amorphous Al$_{2}$O$_{3}$ film surface with an areal OH density of 7.2/nm², reaction O-[C3H9Si]* + ZnEt2 → O-ZnEt* + [C3H9Si]Et (ZnEt2 = diethylzinc) at a full inhibitor layer of (dimethylamino)trimethylsilane (bound by SiMe3(NMe2) + H* → SiC3H9* + C2H7N; 2.7 per nm²), in-plane cell area 1.11 nm², pressure of the gas 10 Pa
functional: transition-state theory on ωB97M-V//r2SCAN+rVV10
remark: not checked against measurements; one patch of a glass that a learned potential made; the slab has a lower form; with estimated vibrations
log k (base 10, k in s⁻¹) for the surface reaction from the adsorbed state at 250 °C: -6.0

amorphous HfO$_{2}$ bearing 6.7 fluorine atoms per square nanometer, reaction F* + HfCl4 → Cl* + HfFCl3, slab cell with a surface area of 1.19 nm²
functional: r2SCAN+rVV10
remark: one patch of a glass that a learned potential made; the saddle may be that of another motion; the slab has a lower form
d$_{TS}$(Hf–F) of the bond formed in the reaction: 2.05 Å
d$_{TS}$(Cl–Hf) of the bond formed in the reaction: 2.37 Å
d$_{TS}$(Hf–Cl) of the bond cleaved in the reaction: 3.73 Å
lower bound on the imaginary frequency along the reaction coordinate at the transition state: 17 cm^-1